We ran r2SCAN+rVV10 on orthorhombic TaRu5 (Cmmm) and found that its density of states within about 0.2 eV of the Fermi energy is 0.931 states/eV per atom.

When tetragonal SrAgF4 (I4/mcm) (in the unit cell of CaAgF4) is calculated with DFT (r2SCAN), the theoretical energy gap is 0.00 eV.

When tetragonal WMoSn (I4/mmm) (-1% (001) biaxial strain) is calculated with hybrid DFT (HSE06), the density of states within about 0.2 eV of the Fermi energy is 0.214 states/eV per atom, the energy difference ΔE with respect to the unstrained lattice is 4.828 meV/atom and the average of the two in-plane principal stresses (tension taken as positive) is -3.836 GPa.

We ran DFT (r2SCAN) on rock-salt PbSe (Fm-3m) (-2.4% uniaxial strain along [111]) and found that its energy difference ΔE with respect to the unstrained lattice is 2.559 meV/atom and its uniaxial stress σ (positive in tension) is -1.130 GPa.

We ran DFT (PBEsol) on tetragonal RuPt2Zn (I-4m2) and found that its density of states within about 0.2 eV of the Fermi energy is 0.992 states/eV per atom, its mean magnitude of the group velocity on the Fermi surface is 2.050 10⁵ m/s, its G_Hill is 97.05 GPa, its E_Hill is 258.2 GPa, its C11 is 338.1 GPa and its C12 is 211.2 GPa.

We ran WC on orthorhombic TiTaPtAl3 (Amm2) and found that its formation energy from the elements is -0.55 eV per atom.

When La4SnPb3O4 (I4mm) is calculated with GAM, the formation energy from the elements is -1.86 eV per atom.

When monoclinic Ba2SrPbTeS3 (Pm) is calculated with DFT (PBEsol), the average high-frequency dielectric constant is 6.771 and the mean long-wavelength refractive index is 2.602.